{"compound": "a-In–Ga–Zn–O with cation ratio In:Ga:Zn = 2:2:1", "system": "O atom (bonded to 2 Ga and 2 Zn; to 2 Ga and 1 Zn without the defect; 2.36 Å from the defect) at interstitial H (charge +1; as a hydroxyl; nearest metals Zn at 2.4 Å, In at 2.4 Å, Zn at 2.6 Å, Ga at 2.7 Å and Zn at 2.9 Å)", "method": "HSE06 on r²SCAN geometries", "remark": "such values missed their lab check; a learned potential made the glass", "quadrupole coupling C_Q of ¹⁷O [MHz]": 1.60}
{"compound": "gallium mononitride (GaN)", "space_group": "P6_3mc", "system": "1/3[1-100](0001) slip, glide-set plane, compressed 3% along the slip-plane normal, with the work term of that constant normal stress included in the energy", "method": "PBEsol on r²SCAN geometries", "remark": "not checked against measurements", "unstable stacking fault energy (relaxed only along the normal) [mJ/m²]": 2075, "fault energy after the whole slip (relaxed only along the normal) [mJ/m²]": 55.5}
{"compound": "scission of surface-bound Ir(CH2CHCH2)(CO)2 into surface-bound Ir(CO)2 and CH2CHCH2 on the Al/Ir termination of IrAl(110)", "method": "rev-vdW-DF2", "remark": "this method puts whole depositions too far uphill", "reaction energy (each species adsorbed separately) [eV]": -0.08}
{"compound": "tetragonal P42/nmc ZrO2 with Pr substituting 6.25% of the cation sites and charge-compensating vacancies on 1.56% of the O sites", "system": "fully relaxed, single Zr30Pr2O63 SQS", "method": "GGA-PBEsol", "remark": "not checked against measurements", "shortest edge of the pseudocubic cell [Å]": 5.101, "middle edge of the pseudocubic cell [Å]": 5.104, "longest edge of the pseudocubic cell [Å]": 5.192}
{"compound": "amorphous In-Ga-Zn oxide (In:Ga:Zn = 2:1:1)", "system": "Ga atom (bonded to 4 O; 3.77 Å from the defect) at an O vacancy holding one H (charge -1; as H on metal; the missing O was bonded to 3 In and 1 Zn; nearest metals Ga at 1.6 Å, In at 1.7 Å, In at 2.4 Å, Zn at 3.0 Å and In at 3.6 Å)", "method": "LAK on r²SCAN geometries", "remark": "such values missed their lab check; a learned potential made the glass; metals trap two of the electrons, and in HSE06 such forms are almost never as stable as charge +1", "quadrupole coupling C_Q of ⁷¹Ga [MHz]": 19.2}
{"compound": "La3Ga", "space_group": "Pm-3m", "system": "r2SCAN-relaxed structure", "method": "r²SCAN+SOC + Boltzmann transport with a constant mean free path", "remark": "the same calculation in r2SCAN missed its lab check; the lattice has imaginary phonons at 295 K in one or more functionals", "apparent carrier density from the size of the mean Hall coefficient at 295 K [×10²² cm⁻³]": 4.08, "Hall mobility at 295 K per nm of mean free path [cm²/(V s)]": 1.37}
{"compound": "Mo(CO)2⁻ formation through loss of neutral PF3 in DEA to gaseous Mo(CO)2(PF3)", "method": "B2GP-PLYP-D3(BJ)//ωB97X-D3(BJ)", "remark": "not checked against measurements", "thermochemical threshold energy at 0 K [eV]": 1.34}
{"compound": "bare ruthenium(0001)", "system": "bis(cyclopentadienyl)dimethylhafnium adsorbed on a full inhibitor layer of pyridine (bound by pyridine → pyridine*; 2.5 per nm²), less one molecule per cell,, in-plane cell area 1.57 nm²", "method": "r²SCAN+rVV10", "remark": "not checked against measurements", "molecular adsorption energy (negative if bound) [eV]": -1.62}
{"compound": "F-Si(100) surface (2×1, 1 F on each dimer atom)", "system": "etch step (*Ge)(*Si)(*SiF)SiF + HF(g) → (*Ge)(*SiF)SiF2 + *SiH (HF breaking the Si-Si back bond; Ge in place of one of the site's Si neighbours), A_cell = 1.18 nm²", "method": "r²SCAN+rVV10", "remark": "not checked against measurements", "adsorption energy before reaction (negative if bound) [eV]": -0.43, "reaction energy (from the separated reactants to the product) [eV]": -0.85}
{"compound": "the gas-phase dissociation Si(NMe2)(OEt) → Si(NMe2) + OEt", "method": "CCSD(T)//ωB97X-D3(BJ)", "remark": "not checked against measurements; a structure keeps a stray imaginary mode", "bond dissociation energy at 0 K [eV]": 4.62}
{"compound": "boron nitride (BN)", "space_group": "F-43m", "system": "hydrogen–vacancy defect pair (H_i–V_N), global-minimum configuration found for each charge state", "method": "HSE06 hybrid DFT", "remark": "not checked against measurements", "transition level above the valence band top at a hydrostatic volume change of -1.5% (+1/0) [eV]": 3.365, "transition level above the valence band top at a hydrostatic volume change of +1.5% (+1/0) [eV]": 3.426, "transition level above the valence band top at +2% biaxial strain in the (001) plane in the most favourable orientation (+1/0) [eV]": 3.286, "transition level above the valence band top at -1% strain under uniaxial stress along [110] in the most favourable orientation (+1/0) [eV]": 3.261, "transition level above the valence band top at +1% strain under uniaxial stress along [110] in the most favourable orientation (+1/0) [eV]": 3.300}
{"compound": "gas-phase reaction Ru(EtCp)(dmpd) + HF → Ru(EtCp)F + Hdmpd", "system": "dmpd: 2,4-dimethylpentadienyl", "method": "ωB97M(2)//PBE0-D3(BJ)", "remark": "not checked against measurements; the saddle lies below the separated products; the barrier from the reactants' complex may be much higher", "activation enthalpy at 298 K (one step, from separated reactants) [kJ/mol]": 85.1}
{"compound": "clean α-Al2O3(0001) surface", "system": "C atom (in CH3; bonded to 3 H, and to Al of the surface) of reacted ZnMe2 (split into CH3Zn (on O) and CH3 (on Al)), surface concentration Γ = 0.73 nm⁻²", "method": "r²SCAN on r²SCAN+rVV10 geometries", "remark": "other products may be lower", "Bader charge of C (ground state) [e]": -0.72, "Bader charge of C (with the core hole, counting its charge) [e]": -1.33, "adsorbate's gain of Bader electrons with the core hole (which overstates the charge transfer)": 0.17}
{"compound": "HCHO adsorbate on NbSi2(10-12), Si-terminated", "method": "rev-vdW-DF2", "remark": "this method missed its lab check on binding energies; the surface itself rearranges", "harmonic free energy of adsorption at 10 Pa (200 °C) [eV]": -0.57, "harmonic free energy of adsorption at 10 Pa (300 °C) [eV]": -0.30, "harmonic free energy of adsorption at 10 Pa (400 °C) [eV]": -0.04}
{"compound": "amorphous InGaZnO4 (cooled at 270 K/ps)", "system": "O atom (bonded to 1 In, 1 Ga and 1 Zn at 1.81 to 2.12 Å), defect-free, quenched sample 2", "method": "r²SCAN with semicore states", "remark": "such values missed their lab check; a learned potential made the glass", "quadrupole coupling C_Q of ¹⁷O [MHz]": 5.31}
{"compound": "an isolated pair of neutral P and Mn atoms", "system": "lowest electronic state found, relative to the separate atoms", "method": "scalar-relativistic ωB97M-V", "remark": "not checked against measurements", "interaction energy (0.5 Å apart) [eV]": 773.8, "interaction energy (0.6 Å apart) [eV]": 452.8, "interaction energy (0.7 Å apart) [eV]": 277.1, "interaction energy (0.8 Å apart) [eV]": 166.3, "interaction energy (0.9 Å apart) [eV]": 99.27, "interaction energy (1 Å apart) [eV]": 60.91}
{"compound": "niobium-doped 2H-MoS2 (P63/mmc) at a doping level of 7.7×10²⁰ atoms/cm³ (4.17% Mo-site substitution)", "system": "layered bulk crystal, periodic neutral dopants, pristine r2SCAN+rVV10 cell, no SOC", "method": "HSE06 on r²SCAN+rVV10 geometries", "remark": "not checked against measurements", "shift of the valence band edge on doping (aligned at the host's cores) [eV]": 0.143, "spectral weight kept by the valence band edge [%]": 96, "share of the valence band edge on Nb [%]": 3.0, "shift of the conduction band edge on doping (aligned at the host's cores) [eV]": 0.036, "spectral weight kept by the conduction band edge [%]": 97, "share of the conduction band edge on Nb [%]": 0.4}
{"compound": "antipolar orthorhombic (Pbca) HfO2 with Se on 6.25% of the anion sites", "system": "σ = 0, Hf32O60Se4 supercell", "method": "HSE06 on r²SCAN+rVV10 geometries", "remark": "not checked against measurements", "energy relative to the polar Pca21 phase [meV per formula unit]": -16.5}
{"compound": "phosphorus-doped oxide (PSG) with 1 P per 8 Si (Si32P4O74 cell)", "system": "one triplet O2 molecule, bottleneck of one cell, centre to nearest atom in the undisturbed glass: 2.11 Å, closest contact: O–O 2.49 Å, transition state", "method": "r²SCAN+rVV10", "remark": "the glass is a bond-switching model; the search can miss sites where the gas takes an electron or reacts", "harmonic wavenumber of the guest with the glass held still (highest mode) [cm-1]": 1630, "harmonic wavenumber of the guest with the glass held still (2nd highest mode) [cm-1]": 260, "harmonic wavenumber of the guest with the glass held still (3rd highest mode) [cm-1]": 240, "harmonic wavenumber of the guest with the glass held still (4th highest mode) [cm-1]": 130, "harmonic wavenumber of the guest with the glass held still (5th highest mode) [cm-1]": 80}
{"compound": "hafnium zirconate (HfZrO4)", "space_group": "Pc", "system": "vacancy–aluminum defect pair (V_O–Al_Hf), ordered alloy, lowest-energy configuration for each charge state", "method": "r2SCAN meta-GGA", "remark": "its two charges lie on unlike sites or axes; not checked against measurements", "transition level above valence band (+1/0) [eV]": 3.23, "pressure coefficient of the transition level's height above the valence band (+1/0) [meV/GPa]": -43, "pressure coefficient of the transition level's depth below the conduction band (+1/0) [meV/GPa]": 56}
{"compound": "(101) surface of α-cristobalite SiO2 with a single-silanol density of 4.9 nm⁻²", "system": "C atom (in a molecule with no bond to the surface; bonded to 2 H and 2 C; one of 2 alike) of intact adsorbed (benzene)(1,3-cyclohexadiene)ruthenium, surface concentration Γ = 0.61 nm⁻²", "method": "r²SCAN ΔSCF on r²SCAN+rVV10 geometries", "remark": "its lab check passed, but had no case like this", "core-level C 1s binding energy (from the vacuum level of the adsorbate-free surface, calibrated to one measured line) [eV]": 289.99}
{"compound": "platinum dialuminide (PtAl2)", "space_group": "Fm-3m", "system": "C1 (fluorite) structure, fully relaxed tensile deformation in the [100] direction", "method": "r2SCAN meta-GGA", "remark": "past the first instability in r2SCAN", "transverse strain (perpendicular to the load and to [010], at 40% tensile strain) [%]": -10.8, "transverse strain (perpendicular to the load and to [010], at 42.5% tensile strain) [%]": -11.1, "transverse strain (perpendicular to the load and to [010], at 45% tensile strain) [%]": -11.4, "transverse strain (perpendicular to the load and to [010], at 47.5% tensile strain) [%]": -11.7, "transverse strain (perpendicular to the load and to [010], at 50% tensile strain) [%]": -11.9, "transverse strain (perpendicular to the load and to [010], at 52.5% tensile strain) [%]": -12.2}
{"compound": "methylated silica glass (SiCOH) with three Si atoms for every two methyl groups (simulation cell Si27C18O45H54)", "system": "reaction Si-O + H2S → Si-SH + H-O of one molecule with one Si-O bond, for one 1.63 Å Si–O bond chosen for its low-energy transition state, attacked Si coordinated by 4 O, leaving O by 2 Si, Si–O–Si angle 126°", "method": "r²SCAN on r²SCAN+rVV10 geometries", "remark": "the same calculation in r2SCAN+rVV10 missed its lab check on reaction energies; the glass is a bond-switching model", "reaction energy (from the free gas and the empty glass, negative if favourable) [eV]": 0.44}
{"compound": "Al(111) slab, initially bare, with Br surface coverage of 3.6 atoms per square nanometre", "system": "removal of one surface atom as AlBr3(g), 0.83 nm² slab cell", "method": "rev-vdW-DF2//r²SCAN+rVV10", "remark": "not checked against measurements; an upper bound", "removal energy (at the easiest site found, with any ligands taken from the surface) [eV]": 1.43}
{"compound": "gas-phase dissociation SnMeF2 → SnMeF + F", "method": "r²SCAN-D4//ωB97X-D3(BJ)", "remark": "not checked against measurements", "bond dissociation energy at 0 K [eV]": 3.77}
{"compound": "[Pb(NH3)2(OH)(H2O)2]⁺ in aqueous solution", "system": "square pyramidal, singlet", "method": "B3LYP-D4/C-PCM with 12 explicit outer waters", "mean bond length from Pb to ammonia [Å]": 2.549, "mean bond length from Pb to hydroxide [Å]": 2.279, "mean bond length from Pb to water [Å]": 2.848, "number of hydrogen bonds donated to the outer waters": 6, "number of hydrogen bonds accepted from the outer waters": 3}
{"compound": "pair of neutral Na and Cr atoms in vacuum", "system": "lowest-energy state found, zero impact parameter, as a function of c.m. collision energy", "method": "scalar-relativistic MP2", "remark": "not checked against measurements", "distance of closest approach (at 3000 eV) [Å]": 0.2615}
{"compound": "the gas-phase ion-pair formation e⁻ + FeCp(SiH3)(CO)2 → FeCp(SiH3)(CO)⁻ + CO⁺ + e⁻", "method": "ωB97M-V//ωB97X-D3(BJ)", "remark": "not checked against measurements; the double hybrid and the other functionals disagree", "thermochemical threshold energy at 0 K [eV]": 14.33}
{"compound": "Zr2Al", "space_group": "I4/mcm", "method": "RPBE + Boltzmann transport", "remark": "the same calculation in r2SCAN missed its lab check; the mean free path is too short for Boltzmann transport to be reliable", "electron mean free path at 295 K, as ρλ over the phonon-limited resistivity (along a) [nm]": 2.49, "electron mean free path at 295 K, as ρλ over the phonon-limited resistivity (along c) [nm]": 2.58, "current-weighted electron mean free path at 295 K (along a) [nm]": 2.72, "current-weighted electron mean free path at 295 K (along c) [nm]": 3.04}
{"compound": "iridium (Ir)", "space_group": "Fm-3m", "system": "isolated 4.04 nm thick (100) slab, thickness 21 ML, temperature 300 K, current direction [001]", "method": "r2SCAN meta-GGA", "remark": "not checked against measurements; a lower magnetic state may have been missed", "ballistic conductance per width [G₀/nm]": 91.6, "ballistic conductance per cross-sectional area [×10¹⁵ S/m²]": 1.76, "ratio to the bulk's ballistic conductance per area": 0.868, "ratio to the bulk's conductivity (at the same constant relaxation time)": 0.734}
{"compound": "amorphous In-Ga oxide (In:Ga = 2:1)", "system": "In atom (bonded to 6 O; to 7 O without the defect; 2.57 Å from the defect) at an O vacancy (charge +2; the missing O was bonded to 3 In and 1 Ga; nearest metals Ga at 2.1 Å, In at 2.2 Å, In at 2.6 Å, In at 2.6 Å and Ga at 3.3 Å)", "method": "HSE06 on r²SCAN geometries", "remark": "such values missed their lab check, which had only other elements; a learned potential made the glass", "quadrupole coupling C_Q of ¹¹⁵In [MHz]": 281}
{"compound": "clean RuAl(110) surface", "system": "N atom (bonded to 2 C and Zr, and to Ru of the surface; one of 2 alike) of intact adsorbed ZrCp(NMe2)3, surface concentration Γ = 1.00 nm⁻²", "method": "r²SCAN ΔSCF on r²SCAN+rVV10 geometries", "remark": "not checked against measurements", "core-level N 1s binding-energy shift (relative to N bonded to 2 C and Zr in gaseous ZrCp(NMe2)3, after adding the adsorbate-free surface's work function) [eV]": 0.53, "initial-state part of the N 1s shift (relative to N bonded to 2 C and Zr in gaseous ZrCp(NMe2)3, after adding the adsorbate-free surface's work function) [eV]": 2.67, "final-state (screening) part of the N 1s shift (relative to N bonded to 2 C and Zr in gaseous ZrCp(NMe2)3, after adding the adsorbate-free surface's work function) [eV]": -2.14}